First-principles data

At the HSE06+D3(BJ) level, a Se vacancy with added F near the interface of amorphous HfO2 on monolayer WSe2 (1.6 Å into the monolayer WSe2 from interface 1) (remark: one site in one model; its depth differs with its charge; this method missed its lab check) shows a one third of the trace of the 183W hyperfine tensor A, atom with the most spin, charge state -2 of -19.8 MHz.